compound, symmetry, system, method, result
CaZn2O3, Immm, pressurized to 5 GPa, HSE06, longest O–X distance (X = first-shell neighbor) 2.098 Å; volumetric change -3.492 %
N-Nb2O5, -, biaxially strained by -3.6% in the (001) plane, HSE06, longest O–X distance (X = first-shell neighbor) 1.966 Å; strain component in the direction normal to (001) 1.428 %